Computed values

Calculations on PaO2H in Fm-3m, no. 225 with DFT (r2SCAN) yield an average volume per atom of 9.9 Å³/atom.

Calculations on SrAlBO4 in P6_3, no. 173 with DFT-PBE yield an average volume per atom of 12.1 Å³/atom.

Calculations on K3TeO3F3 in R3 with hybrid DFT (HSE06) yield a calculated band-gap energy of 4.80 eV.

Calculations on CdCl2-type NiCl2 in R-3m with hybrid DFT (HSE06) yield a Heyd–Scuseria–Ernzerhof (HSE06) energy gap E_g of 4.24 eV. Measurements on it find a band gap of 4.7 eV.